DFT results

YSi$_2$N$_3$ (#12)
functional: r2SCAN
heat of formation: -1.39 eV atom⁻¹